[MACE-MPA-0 (machine-learned potential)] RhPdCu6N2 (P4/mmm), 1 + 1 superlattice: Hill shear modulus = 56.61 GPa, Young's modulus (Voigt–Reuss–Hill average) = 150.8 GPa
[PBE] Nb2LiNaO6 (R3) (remark: doubtful: the result may have an error that comes from the set-up or the analysis): me* = 1.41 mₑ